{"compound": "monoclinic Hf2ZrTiS8", "space_group": "P2/m", "system": "(001)-plane biaxial strain: -1%", "method": "GGA-PBE", "hole conductivity effective mass (directional harmonic mean) [m₀]": 0.561}
{"compound": "In3GaSe4", "space_group": "P3m1", "method": "PBE+D3(BJ)", "hole conductivity effective mass (directional harmonic mean) [m₀]": 0.122, "Voigt–Reuss–Hill shear modulus [GPa]": 15.01, "Young's modulus (Voigt–Reuss–Hill average) [GPa]": 38.06, "stiffness matrix element C11 [GPa]": 67.75, "stiffness matrix element C12 [GPa]": 20.96}
{"compound": "orthorhombic W2S3Te", "space_group": "Pmn21", "method": "optB86b-vdW", "hole conductivity effective mass (directional harmonic mean) [m₀]": 0.831}
{"compound": "rhombohedral Na3SbSeS3", "space_group": "R3m", "system": "(0001)-plane biaxial strain: -1.5%", "method": "DFT-LDA", "hole conductivity effective mass (directional harmonic mean) [m₀]": 0.867}
{"compound": "monoclinic HfSiO4", "space_group": "C2", "system": "at 4 gigapascals", "method": "optB86b-vdW", "hole conductivity effective mass (directional harmonic mean) [m₀]": 2.957}
{"compound": "trigonal TiAsCl", "space_group": "P3m1", "method": "r2SCAN+rVV10", "remark": "doubtful", "hole conductivity effective mass (directional harmonic mean) [m₀]": 2.688}
{"compound": "InAl4N5", "space_group": "R3m", "method": "LAK", "hole conductivity effective mass (directional harmonic mean) [m₀]": 0.804}
{"compound": "monoclinic SnGeBi4S8", "space_group": "C2/m", "method": "rVV10", "remark": "doubtful", "hole conductivity effective mass (directional harmonic mean) [m₀]": 0.461}